Calculated properties

We ran r²SCAN on HgInNaSr (space group P4/nmm) (SL with (m, n) = (1, 1)) and found that its DOS near E_F (about ±0.4 eV) is 0.588 states/eV per atom.
When LaScAl2O6 (space group P4/mmm) (2 + 2 superlattice) is calculated with r²SCAN, the theoretical density is 5.468 g/cm3, the mean nearest-neighbour distance is 1.988 angstrom, the lattice parameter a is 3.701 angstrom, the lattice constant c is 14.80 angstrom, the average nearest-neighbor distance around La (CN = 12) is 2.655 angstrom and the average nearest-neighbor distance around Sc (CN = 12) is 2.580 angstrom.
When Ge2S3Se (space group P3m1) is calculated with PET-MAD-S 1.6+D3(BJ) (machine-learned potential), the Hill shear modulus is 21.64 GPa, the Hill-averaged Young's modulus is 55.22 GPa, the single-crystal elastic constant C11 is 137.0 GPa, the single-crystal elastic constant C12 is 55.56 GPa, the single-crystal elastic constant C13 is 10.96 GPa and the single-crystal elastic constant C33 is 36.37 GPa.
When a freestanding sheet of MoTe2 (2L, θ = 180°, Te-over-hollow registry) is calculated with PBE, the computed min. direct gap is 1.101 eV.
When a freestanding sheet of OTl2 (bilayer, 0° twist, Tl atop Tl) is calculated with PBEsol+D3(BJ) (remark: doubtful), the electron work function is 4.54 eV.
We ran r2SCAN+D3(BJ) on a sheet of GaS (two layers, parallel, S over Ga) and found that its CBM depth below vacuum is 3.73 eV.
When β-O3Te is calculated with PBEsol, the electron effective mass m* is 0.49 m0.
We ran PBE+D3(BJ) on a freestanding sheet of InTe (bilayer, 180° twist, Te on top of In) and found that its valence band maximum below the vacuum level is 5.05 eV.
When MoN2V (space group P-3m1) is calculated with LDA, the DOS near E_F (about ±0.4 eV) is 0.472 states/eV per atom.
When AuPtY2Zn2 (space group P4mm) (SL with (m, n) = (2, 2)) is calculated with PBEsol, the mean atomic volume is 19.1 Å³/atom.
When Ba2GeO6Sn (space group P4/mmm) (SL with (m, n) = (2, 2)) is calculated with rigid-ion Morse (force field), the mean atomic volume is 13.0 Å³/atom.
We ran PBE on OsRu (space group P-6m2) (SL with (m, n) = (1, 1)) and found that its DOS near E_F (about ±0.4 eV) is 0.701 states/eV per atom, its directionally averaged bare plasma frequency is 8.576 eV, its Drude plasma frequency for light polarized in the basal plane is 8.160 eV, its c-axis Drude plasma frequency is 9.352 eV, its directionally averaged resistivity–mean free path product is 5.075 10⁻¹⁶ Ω m² and its resistivity–mean free path product in the basal plane is 5.748 10⁻¹⁶ Ω m².